Ti4IrCu, (110) film, about 8 Å thick by BEEF-vdW => workfunction 4.20 eV
LaCo2SiN in Cmcm by DFT (PBEsol) => magnetization M 0.15 Bohr magnetons per atom